Q: What does r²SCAN+rVV10 give for the silver zirconium selenide Ag₄ZrSe₄ [I4̄2m]?
A: The bulk modulus is 49 GPa.

Q: What does r²SCAN+rVV10 give for the silver cadmium indium selenide AgCdInSe₃ [C222₁]?
A: The bulk modulus is 54 GPa.

Task: estimate the r²SCAN result for the calcium beryllium silicide Ca₃Be₂Si₄ [C2/m].
Answer: bulk modulus 69 GPa

Task: estimate the r²SCAN+D4 result for the zirconium selenide ZrSe₅ [Cmcm].
Answer: bulk modulus 28 GPa

Task: estimate the r²SCAN result for Sm2Ir2Ge [Immm].
Answer: bulk modulus 129 GPa

Task: estimate the GGA-PBEsol result for the potassium magnesium antimonide KMgSb [P4/nmm].
Answer: bulk modulus 24 GPa

Q: What does r²SCAN+rVV10 give for C4P2F12 [P21/c]?
A: The bulk modulus is 12 GPa.

Q: What does r²SCAN give for GaAlSb2 [R3m]?
A: The bulk modulus is 55 GPa.

Q: What does r²SCAN+rVV10 give for Sc4CS2 [R-3m]?
A: The bulk modulus is 105 GPa.

Q: What does r²SCAN give for the magnesium rhodium silicide Mg₂Rh₃Si [Cmmm]?
A: The bulk modulus is 161 GPa.

Task: estimate the r²SCAN result for Cu3GaS4 [I-42m].
Answer: bulk modulus 88 GPa

Q: What does r²SCAN+U give for YMnTeO₆ [C2/c]?
A: The bulk modulus is 151 GPa.

Task: estimate the r²SCAN+rVV10 result for the gallium titanium selenide Ga₁₁TiSe₃₀ [P1].
Answer: bulk modulus 21 GPa

Task: estimate the r²SCAN result for the lutetium tungsten nitride LuWN₃ [R3c].
Answer: bulk modulus 179 GPa

Task: estimate the r²SCAN result for plutonium monosilicide [Pnma].
Answer: bulk modulus 79 GPa

Task: estimate the r²SCAN result for intermetallic La₆Pd₁₃Zn₄ [Im3̄m].
Answer: bulk modulus 106 GPa

Q: What does r²SCAN give for C15 GdNi₂?
A: The bulk modulus is 125 GPa.

Q: What does r²SCAN give for RaMn2As2 [I4/mmm]?
A: The bulk modulus is 49 GPa.

Task: estimate the r²SCAN result for intermetallic VAl₈ [I4/mmm].
Answer: bulk modulus 97 GPa

Task: estimate the r²SCAN result for Ca4Bi2O9 [P-3c1].
Answer: bulk modulus 110 GPa

Task: estimate the r²SCAN result for La₂C₂F [C2/m].
Answer: bulk modulus 63 GPa

Q: What does r²SCAN give for the scandium vanadium silicide Sc₃V₂Si₃ [P6₃/mcm]?
A: The bulk modulus is 101 GPa.

Q: What does r²SCAN give for BaZnOTe [P6₃mc]?
A: The bulk modulus is 47 GPa.

Task: estimate the r²SCAN+rVV10 result for AgZnB₄C₁₆N₁₆ [C2/m].
Answer: bulk modulus 20 GPa

Task: estimate the r²SCAN result for intermetallic La₁₃Ga₂ [P1̄].
Answer: bulk modulus 23 GPa

Q: What does r²SCAN+rVV10 give for filled skutterudite NdFe₄P₁₂?
A: The bulk modulus is 169 GPa.

Q: What does r²SCAN+rVV10 give for ReSb₇Te₁₆F₄₈ [P1]?
A: The bulk modulus is 21 GPa.

Task: estimate the r²SCAN result for the barium magnesium silicide Ba₂Mg₃Si₄ [C2/m].
Answer: bulk modulus 53 GPa

Q: What does r²SCAN give for intermetallic Rb₂Au₃ [Immm]?
A: The bulk modulus is 37 GPa.

Task: estimate the r²SCAN result for ZrAsTe [Immm].
Answer: bulk modulus 69 GPa

Q: What does r²SCAN give for Ni5Ge3 [C2/c]?
A: The bulk modulus is 177 GPa.

Q: What does r²SCAN give for Ta4CN [C2/m]?
A: The bulk modulus is 281 GPa.